Simulation summary

## MnAl2 [I4/mmm], no spin
r2SCAN meta-GGA results
mean atomic volume: 12.9 Å³/atom

## CsB$_2$F$_7$ [Fdd2, #43]
DFT (PBE) results
mean atomic volume: 21.9 Å³/atom

## Mn2TaAs2F3 [C2]
PBE0 results
mean atomic volume: 18.8 Å³/atom

## Cr$_3$O$_4$(OH)$_2$ [Cm, #8]
r2SCAN meta-GGA results
mean atomic volume: 9.5 Å³/atom